Calculated properties

Calculations on a (100)-oriented surface of SrMgPdGe2 in I-4m2, no. 119 (4.3 Å thick film) with DFT (r2SCAN) yield a γ_surf of 0.92 J m⁻².

Calculations on a (10-10)-oriented surface of Zr2NbCN2 in P-3m1, no. 164 (11.1 Å thick film) with r2SCAN+SOC (remark: doubtful: it includes the strain energy of another functional's geometry) yield a γ_surf of 2.45 J m⁻².

With DFT-PBEsol, we obtain for a (001)-oriented surface of RbHgSbSe3 in P2_1/c, no. 14 (8.4 Å thick film) a γ_surf of 0.21 J m⁻².

With r2SCAN+SOC, we obtain for a (11-20)-oriented surface of KCuTe in P-6m2, no. 187 (11.0 Å thick film) (remark: doubtful: it includes the strain energy of another functional's geometry) a γ_surf of 0.38 J m⁻².

Calculations on the (001) surface of V2Al3 in P4132 (6.6 Å film) with DFT-PBEsol yield a γ_surf of 1.84 J m⁻².

Calculations on a (110)-oriented surface of Mg3Sc4Hf in P4/mmm, no. 123 (6.8 Å thick film) with r2SCAN+SOC (remark: doubtful: it includes the strain energy of another functional's geometry) yield a γ_surf of 1.23 J m⁻².

Calculations on a (10-11)-oriented surface of Mg4Au2In in R-3m, no. 166 (4.0 Å thick film) with hybrid DFT (HSE06) (remark: doubtful: it includes the strain energy of another functional's geometry) yield a γ_surf of 0.86 J m⁻².

With DFT-PBEsol, we obtain for the (311) surface of Pd3In in Pm-3m (4.8 Å film) a γ_surf of 1.65 J m⁻².

Calculations on a (100)-oriented surface of YCuBC in P4/nmm, no. 129 (8.9 Å thick film) with DFT-PBEsol yield a γ_surf of 2.15 J m⁻².

Calculations on a (100)-oriented surface of Ir3Co in Imm2, no. 44 (5.4 Å thick film) with DFT (r2SCAN) (remark: doubtful: it includes the strain energy of another functional's geometry) yield a γ_surf of 3.07 J m⁻².

With DFT-PBEsol, we obtain for a (100)-oriented surface of WNi3 in I4/mmm, no. 139 (3.5 Å thick film) a γ_surf of 3.03 J m⁻².

With N12, we obtain for the (100) surface of Cs2SnCl4Br2 in I4/mmm (15.0 Å film) (remark: doubtful: it includes the strain energy of another functional's geometry) a γ_surf of 0.04 J m⁻².

With DFT (r2SCAN), we obtain for a (11-20)-oriented surface of K3Cl2I in P-3m1, no. 164 (4.6 Å thick film) a γ_surf of 0.22 J m⁻².

With BEEF-vdW, we obtain for a (110)-oriented surface of Heusler NbCo2Ga (8.3 Å thick film) (remark: doubtful: it includes the strain energy of another functional's geometry) a γ_surf of 2.09 J m⁻².

Calculations on a (10-10)-oriented surface of PdSn in P6_3/mmc, no. 194 (7.1 Å thick film) with DFT-PBEsol yield a γ_surf of 1.04 J m⁻².

With hybrid DFT (HSE06), we obtain for a (110)-oriented surface of pyrite-type lead dioxide (5.7 Å thick film) (remark: doubtful: it includes the strain energy of another functional's geometry) a γ_surf of 1.09 J m⁻².